First-principles data

ZrAlSb in P4/nmm
functional: r2SCAN+rVV10
ρ_calc: 6.07 g/cm3
atomisation energy per atom: 4.64 eV atom⁻¹
electronic DOS g(E_F): 0.589 per eV per atom

BaCuAlAs₂ in I4̄m2
functional: DFT (r2SCAN)
ρ_calc: 5.67 g/cm3
atomisation energy per atom: 3.87 eV atom⁻¹

A15 triniobium aluminide
functional: DFT (r2SCAN)
ρ_calc: 7.29 g/cm3
formation energy with respect to competing phases: 37 meV/atom
atomisation energy per atom: 5.95 eV atom⁻¹
electronic DOS g(E_F): 1.65 per eV per atom
experiment: density 7.2 g/cm³

LiFe₂Pt in F4̄3m
functional: DFT (r2SCAN)
ρ_calc: 10.28 g/cm3
formation energy with respect to competing phases: 180 meV/atom
atomisation energy per atom: 4.30 eV atom⁻¹
electronic DOS g(E_F): 0.66 per eV per atom

La₈Fe₄Ti₄P₃N₁₂S in P4mm
functional: DFT (r2SCAN)
ρ_calc: 6.10 g/cm3
atomisation energy per atom: 5.89 eV atom⁻¹
electronic DOS g(E_F): 0.106 per eV per atom

ZrMn₂FeIr₄Ga₂ in P4/mmm
functional: DFT (r2SCAN)
ρ_calc: 13.44 g/cm3
formation energy with respect to competing phases: 126 meV/atom
atomisation energy per atom: 5.55 eV atom⁻¹
electronic DOS g(E_F): 0.36 per eV per atom

MnOsB₂ in P6̄m2
functional: DFT (r2SCAN)
ρ_calc: 11.16 g/cm3
formation energy with respect to competing phases: 185 meV/atom
atomisation energy per atom: 6.11 eV atom⁻¹
electronic DOS g(E_F): 0.39 per eV per atom

ZnSeF₆ in R3̄
functional: r2SCAN+rVV10
ρ_calc: 4.33 g/cm3
formation energy with respect to competing phases: 118 meV/atom
atomisation energy per atom: 3.22 eV atom⁻¹

La₃CuO₅ in P6₃/mmc
functional: DFT (r2SCAN)
ρ_calc: 6.01 g/cm3
formation energy with respect to competing phases: 308 meV/atom
atomisation energy per atom: 6.18 eV atom⁻¹

Cr₂MnGe in I4/mmm
functional: DFT (r2SCAN)
ρ_calc: 6.98 g/cm3
formation energy with respect to competing phases: 30 meV/atom
atomisation energy per atom: 3.57 eV atom⁻¹
electronic DOS g(E_F): 0.46 per eV per atom

ZnFe₂GeN₄ in I4̄2m
functional: DFT (r2SCAN)
ρ_calc: 5.62 g/cm3
formation energy with respect to competing phases: 43 meV/atom
atomisation energy per atom: 4.43 eV atom⁻¹

NiSc₂Se₅ in P1
functional: r2SCAN+rVV10
ρ_calc: 4.92 g/cm3
formation energy with respect to competing phases: 115 meV/atom
atomisation energy per atom: 4.61 eV atom⁻¹

Ba₂SrNb₂As₄ in C2/m
functional: DFT (r2SCAN)
ρ_calc: 5.41 g/cm3
atomisation energy per atom: 4.39 eV atom⁻¹
electronic DOS g(E_F): 0.457 per eV per atom

La₄MgMo₂O₁₂ in P1̄
functional: r2SCAN+U
ρ_calc: 6.17 g/cm3
formation energy with respect to competing phases: 47 meV/atom

FeInIrS₅ in C2/m
functional: r2SCAN+rVV10
ρ_calc: 5.61 g/cm3
formation energy with respect to competing phases: 81 meV/atom
atomisation energy per atom: 4.35 eV atom⁻¹
electronic DOS g(E_F): 0.16 per eV per atom

SrNiF₆ in R3̄
functional: DFT (r2SCAN)
ρ_calc: 4.55 g/cm3
formation energy with respect to competing phases: -139 meV/atom
atomisation energy per atom: 4.21 eV atom⁻¹

SrFe₂O₅ in Pbam
functional: r2SCAN+U
ρ_calc: 4.59 g/cm3
formation energy with respect to competing phases: 139 meV/atom

Sr₄CaSi₂ in Pnma, spin-paired calculation
functional: DFT (r2SCAN)
ρ_calc: 2.51 g/cm3
atomisation energy per atom: 2.89 eV atom⁻¹

YRu₂O₅ in Pnma
functional: DFT (r2SCAN)
ρ_calc: 7.06 g/cm3
atomisation energy per atom: 5.84 eV atom⁻¹
electronic DOS g(E_F): 0.314 per eV per atom

CaAgSe₂ in C2/m
functional: DFT (r2SCAN)
ρ_calc: 5.33 g/cm3
formation energy with respect to competing phases: 102 meV/atom
atomisation energy per atom: 3.62 eV atom⁻¹

BaMnCrO₆ in P2₁/m
functional: r2SCAN+U
ρ_calc: 4.42 g/cm3
formation energy with respect to competing phases: 114 meV/atom

La₂TbTiO₆ in Ibca
functional: r2SCAN+U
ρ_calc: 6.16 g/cm3
formation energy with respect to competing phases: 150 meV/atom

NaNi₃Al₄O₁₂ in Amm2
functional: DFT (r2SCAN)
ρ_calc: 3.92 g/cm3
atomisation energy per atom: 5.28 eV atom⁻¹

ScPt₂Ga₄ in R3̄m
functional: DFT (PBEsol)
ρ_calc: 10.36 g/cm3
formation energy with respect to competing phases: -1 meV/atom
electronic DOS g(E_F): 0.20 per eV per atom